First-principles data

Q: What does DFT (LDA) give for Te substituting for Se in CeSeH (P63/mmc) (1 in 8)?
A: The net magnetic moment of the simulation cell (spin only) is 7.85 μ_B and the largest atomic spin magnetic moment is 0.900 μ_B.

Q: What does DFT-PBEsol give for Fe3Co5Pt (Imm2) (remark: doubtful: the cell and its end members may not have kept one structure)?
A: The Co₈Pt–Fe₈Pt mixing energy (I4/mmm endmembers as reference) is 14.41 meV atom⁻¹.

Task: estimate the PBEsol+DMFT result for Li₄MgCdCo₂N₄ (Pm) (remark: not the ground state).
Answer: largest long-lived d-shell local moment in the paramagnetic state 2.801 μ_B and maximum short-time (τ = 0) d-shell moment 2.840 μ_B

Q: What does HISS give for Ca3AuSn3Ge2 (P-62m)?
A: The calculated energy band gap is 0.00 eV.

Q: What does r²SCAN+rVV10 give for Si-site Li (LiSi) (site 5 of 5) in silicon carbide (P3m1) (1 out of 35)?
A: The net magnetic moment of the simulation cell (spin only) is 3 μ_B and the largest atomic spin magnetic moment is 0.381 μ_B.

Task: estimate the DFT-PBEsol result for Ir substituting for Co in ScCo (Pm-3m) (1 in 16) (remark: doubtful).
Answer: net magnetic moment of the simulation cell (spin only) 0.074 μ_B

Task: estimate the r²SCAN+SOC result for Mg-site Ca (CaMg) (4-fold site) in Mg₅ZnGa₂ (P6₃/mmc) (1 out of 30) (remark: doubtful: it includes the strain energy of another functional's geometry).
Answer: substitution energy -0.31 eV

Task: estimate the hybrid DFT (HSE06) result for NbW₃Mo (010) (Fmm2) (4.5 Å slab).
Answer: vacuum work function 4.68 eV

Q: What does DFT-PBEsol give for the (11-20) surface of Al2B2P3Sb (R3m) (7.3 Å film)?
A: The IP is 5.09 eV.

Task: estimate the r²SCAN+SOC result for neutral Re on the Nb site (ReNb) (site 2 of 2) in Nb₂MoReSe₈ (Pmm2) (24-atom cell, chemical potentials of the pure elements) (remark: doubtful: it includes the strain energy of another functional's geometry).
Answer: formation energy 1.25 eV

Q: What does BLYP give for Al-site Zn (ZnAl) in L12 titanium trialuminide (Pm-3m) (1 out of 24)?
A: The DOS near EF (about ±0.4 eV) is 0.532 states/eV per atom.

Q: What does DFT (r2SCAN) give for a neutral Ni-on-Rh antisite (next to 2 Ni and 10 Rh) in Rh3Ni (Pmmm) (32-atom cell, Rh-rich) (remark: doubtful: the cells may differ in a second way, such as a distortion that only some of them made, so their differences needn't come from the stated change)?
A: The formation energy is -0.49 eV.

Task: estimate the SCAN+rVV10 result for a 2D slab of TaW₂S₄Se₂ (Cm) (1 layer thick) (remark: doubtful).
Answer: vacuum work function 5.51 eV

Task: estimate the DFT (LDA) result for a neutral Sc-on-Ga antisite in Sc2Ga2GeO8 (C2/m) (26-atom cell, from the pure elements) (remark: doubtful: it includes the strain energy of another functional's geometry).
Answer: formation energy -4.39 eV

Task: estimate the SevenNet-l3i5 (machine-learned potential) result for Hf₂TaIr (P4/mmm) (remark: doubtful: it relaxed to a cell whose proportions differ from the given one's by over 8%).
Answer: bulk modulus B0 174 GPa

Q: What does DFT-PBEsol give for Mn4CoTe6 (R-3)?
A: The total magnetic moment per atom is 1.02 μB/atom.

Task: estimate the DFT (r2SCAN) result for a neutral missing O atom (Va_O) (next to 1 V and 2 W) in W₂TiVO₈ (Pmm2) (cell size N_atoms = 24).
Answer: largest atomic spin magnetic moment 1.409 μ_B

Q: What does DFT-PBEsol give for GaAlSb₂ (Pmm2)?
A: The calculated largest gap near EF is 0.552 eV and the calculated HOMO-LUMO energy gap ΔEHL is 0.552 eV.

Q: What does rVV10 give for a neutral missing Bi atom (VBi) in BiInTe₃ (P-1) (30-atom cell, chemical potentials of the pure elements)?
A: The formation energy is 1.09 eV.

Task: estimate the hybrid DFT (HSE06) result for a (110) thin film of Co₂Pt₂NiAl (≈8-Å-thick layer).
Answer: calculated energy band gap 0.00 eV

Q: What does MS-B86bl give for neutral Ga on the Zr site (GaZr) (6-fold site) in Zr₄GaC₃ (P6₃/mmc) (48-atom cell, chemical potentials of the pure elements) (remark: doubtful: it includes the strain energy of another functional's geometry)?
A: The formation energy is 5.42 eV.

Q: What does r²SCAN+D3(BJ) give for Te-site Bi (BiTe) (6-fold site) in Te₄O₉ (R-3) (1 out of 8)?
A: The substitution energy is 2.50 eV.

Q: What does HSE06+D3(BJ) give for U₂SO₃Cl₄ (R3m) (remark: doubtful: the cell and its end members may not have kept one structure)?
A: The UO₂Cl₂–US₂Cl₂ mixing energy (R-3m endmembers as reference) is 10.57 meV atom⁻¹.

Task: estimate the DFT (LDA) result for Br substituting for S (site 3 of 4) in Hf3NbS8 (P-3m1) (1 in 24) (remark: doubtful: it includes the strain energy of another functional's geometry).
Answer: substitution energy -0.07 eV